Simulation summary

rVV10 gives a sheet of ScSb5Se6Te3 [Cm] (1 layer) (remark: doubtful) an ionization energy of 5.01 eV.

DFT (LDA) predicts that the point defect Bi_La⁰ in tetragonal La2BiSbTe2 [P-4m2] (24-atom simulation cell, with respect to the elemental phases) (remark: doubtful: it includes the strain energy of another functional's geometry) has a defect formation energy of 4.25 eV.

DFT-HSE06 gives tetragonal Ba2HfS2Se2 [I4/mmm] an energy of formation of -2.11 eV/atom.

DFT-HSE06 predicts that Hf4MoPd3 [P4/mmm] has a computed band gap of 0.00 eV.

r2SCAN+D3(BJ)-ATM predicts that cubic MgPtIn [F-43m] has a computed band gap of 0.00 eV.

SevenNet-l3i5 (machine-learned potential) gives the point defect Hf_Zr (6-fold site) in monoclinic Zr10FeSb5 [C2] (sublattice concentration 1/20) a substitution energy of 0.26 eV.

HISS gives I substituting for Cl in a sheet of ScOCl (1 in 8) (remark: doubtful) an ionization energy of 8.23 eV.

DFT-HSE06 gives the (11-20) surface of CaScB4 [P6/mmm] (6.3 Å film) a density of states within about 0.2 eV of the Fermi level of 0.140 states/eV per atom.

DFT-r2SCAN gives a trigonal LaPbSbO6(11-20) slab [P312] (5.5 Å thick film) a surface energy of 1.07 J/m2.

MACE-MPA-0 (machine-learned potential) gives the point defect Cl_O (6-fold site) in monoclinic Ca4O3F2 [C2/m] (sublattice concentration 1/9) a substitution energy of 2.31 eV.

PET-OMat-S (machine-learned potential) predicts that the point defect Bi_Te (site 2 of 3) in monoclinic Ba2GaTe4 [P21/m] (sublattice concentration 1/16) (remark: doubtful: the cells may differ in a second way, such as a distortion that only some of them made, so their differences needn't come from the stated change) has a substitution energy of 1.98 eV.

DFT-PBEsol predicts that a hexagonal Au2SnBi(11-20) slab [P-6m2] (4.5 Å thick film) has a work function of 4.12 eV.

PET-MAD-S 1.6 (machine-learned potential) predicts that a monoclinic Ti2TaAl9(100) slab [C2/m] (13.7 Å thick film) has a surface energy of 1.65 J/m2.

HSE03 predicts that a monoclinic ordered Ga0.5Al0.5As0.5Sb0.5(010) slab [Cm] (10.6 Å thick film) has a computed band gap of 0.00 eV.

DFT-PBEsol gives the (0001) facet of rhombohedral rubidium hexachlorohafnate (Rb2HfCl6) [R-3] (11.6 Å thick film) a mean distance to the nearest neighbour of 2.666 Å, a distance between the film's outermost nuclei of 8.639 Å and a shortest distance between two atoms of 2.430 Å.

SCAN+rVV10 predicts that a (110) film of RhPdZnGa (about 8 Å thick, with Al for the outermost Ga) (remark: doubtful) has a density of states within about 0.2 eV of the Fermi level of 0.359 states/eV per atom.

DFT-HSE06 gives a (100) film of Hf4Fe (about 12 Å thick) a density of states within about 0.2 eV of the Fermi level of 0.662 states/eV per atom, a spin polarisation near the Fermi level of 10.14 % and a largest spin moment on one atom of 1.769 μB.

DFT-r2SCAN gives a rhombohedral Ag2Al3(10-11) slab [R-3m] (5.1 Å thick film) a mean distance to the nearest neighbour of 2.590 Å, a distance between the film's outermost nuclei of 4.569 Å and a shortest distance between two atoms of 2.579 Å.

MS-B86bl predicts that monoclinic NbCrTe5 [P21/m] (remark: doubtful: it includes the strain energy of another functional's geometry) has an energy of formation of -0.34 eV/atom.

r2SCAN+D3(BJ) predicts that the point defect Vac_S⁰ (site 3 of 8) in trigonal SnZrNb2S8 [P3m1] (48-atom supercell) has a mean outward shift of the defect site's first shell of neighbours of 0.016 Å and a largest shift of a host atom of 0.039 Å.

DFT (LDA) gives a cubic VAl12(001) slab [Im-3] (11.3 Å thick film) a work function of 4.25 eV.

r2SCAN+rVV10 gives the point defect Pt_Ir in hexagonal Hf2IrAl3 [P63/mmc] (sublattice concentration 1/6) (remark: doubtful: it includes the strain energy of another functional's geometry) a substitution energy of -0.21 eV.

DFT-r2SCAN gives a monoclinic Pt2Pd2Ni5(100) slab [C2/m] (10.4 Å thick film) (remark: doubtful: it includes the strain energy of another functional's geometry) a surface energy of 2.16 J/m2.

SevenNet-l3i5 (machine-learned potential) predicts that W4Ru3Co [Fmmm] has a volume of 14.7 Å³/atom.